Hg0.625Zn0.375Te/Hg0.6875Mg0.3125Te, (001) orientation, at the in-plane lattice constant of CdTe was studied in HSE06 + spin-orbit coupling, where its CBO (second layer relative to the first layer) equals 0.045 eV, its VBO (first layer relative to the second layer) equals 0.192 eV, its computed band gap Eg of the first layer equals 0.287 eV and its computed band gap Eg of the second layer equals 0.524 eV. Within r2SCAN+rVV10, hexagonal Nb2AlC (0001) deposited on cubic MgO (100) is found to have a shortest film–substrate distance of 2.56 Å and a dipole-induced potential shift at the interface of 2.67 eV. Within r2SCAN+rVV10, cubic LaSb (100) deposited on hexagonal ZnO (10-10) is found to have a shortest film–substrate distance of 2.36 Å and a dipole-induced potential shift at the interface of -0.77 eV. amorphous Ti0.8Sc0.2O1.63N0.18 in contact with Si3Ge was studied in dielectric-dependent PBE0 (remark: a learned potential made the glass; this method failed its lab check), where its computed insulator bandgap Eg equals 4.063 eV. W (111) (Pm-3n) deposited on hexagonal GaS (0001) was studied in r2SCAN+rVV10 (remark: this method failed a lab check: work of separation), where its W_sep equals 1.50 J m⁻². cubic InTe (100) deposited on rhombohedral SrZrN2 (10-14) was studied in r2SCAN+rVV10 (remark: this method failed a lab check: work of separation), where its W_sep equals 0.74 J m⁻². 1L MoS2 supported on Pt (100) was studied in r2SCAN+rVV10, where its unrelaxed work of adhesion equals 1.695 J m⁻², its interfacial separation d_int equals 2.225 Å, its WF of the contact equals 5.825 eV and its vacuum level shift on adding the 2D layer equals -0.739 eV. Within r2SCAN+rVV10 with HSE06 band edges, 1L WS2 supported on Y (0001) (remark: this method failed a lab check: a barrier's change between two contacts, against spectra) is found to have a barrier height ΦBn of 0.521 eV and a barrier height ΦBp of 1.545 eV.